C (Fd-3m), Mg_i, zero net charge
functional: r2SCAN
distance from Mg to C (the nearest C): 1.72 Å
stretching force constant between Mg and C (the nearest C): 32.0 eV/Å²
distance from Mg to C (the 2nd nearest C): 1.75 Å
stretching force constant between Mg and C (the 2nd nearest C): 29.8 eV/Å²
distance from Mg to C (the 3rd nearest C): 1.81 Å
stretching force constant between Mg and C (the 3rd nearest C): 24.0 eV/Å²